DFT results

optPBE-vdW gives aluminum monosulfide (AlS) (P6₃/mmc, No. 194) a volume of 22.6 Å³ per atom.

DFT-PBEsol predicts that VAl2 (Cmmm) (on the lattice of TiAl2) has a density of states within about 0.2 eV of the Fermi level of 0.807 states/eV per atom, a Drude plasma energy (mean over directions) of 3.493 eV and a resistivity times mean free path, ρλ (mean over directions) of 12.31 10⁻¹⁶ Ω m².

hybrid DFT (HSE06) predicts that Sr2Zn3NiSi4N2 (C222) has a formation energy of -0.46 eV per atom.

DFT-PBEsol gives double antiperovskite Na₆OSI₂ an elastic constant C44 of 12.67 GPa, a Poisson's ratio (Hill average) of 0.251, a longitudinal speed of sound in a polycrystal of 3.940 km/s, a transverse speed of sound in a polycrystal of 2.272 km/s and an elastic Debye temperature of 259.6 K.

DFT-PBEsol gives SrMgO2 (P4/nmm) a mean electron effective mass of 0.55 electron masses.

DFT (r2SCAN) predicts that K₂AlInO₄ (P2/m, No. 10) has a mean electron effective mass of 0.36 electron masses.

PET-OMAD-S (machine-learned potential) gives WTiSiGe₃ (C2, No. 5) (remark: without LO-TO splitting) a highest zone-center phonon frequency of 348 cm⁻¹.

DFT (r2SCAN) gives Co₂CuAl₃ (Cmmm, No. 65) a lowest optical phonon at the zone centre (negative if imaginary) of 95.81 cm⁻¹.

DFT-PBEsol predicts that Zr₄C₅ (I4/m, No. 87) (on the lattice of Ti4C5) has a lowest optical phonon at the zone centre (negative if imaginary) of -204.6 cm⁻¹.

DFT-PBEsol gives LaPt₄Ag (F-43m, No. 216) a volume of 18.1 Å³ per atom.

PET-OMat-S (machine-learned potential) gives Fe2Pt3Mn (C2/m) (remark: not the ground state) a shear modulus (Hill average) of 69.97 GPa, a Young's modulus (Hill average) of 183.8 GPa, a Poisson's ratio (Hill average) of 0.313, a longitudinal speed of sound in a polycrystal of 4.208 km/s, a transverse speed of sound in a polycrystal of 2.193 km/s and an elastic Debye temperature of 301.0 K.

DFT-PBEsol predicts that LiRuBr₆ (R-3, No. 148) (remark: not the ground state; doubtful) has a bulk modulus of 26 GPa.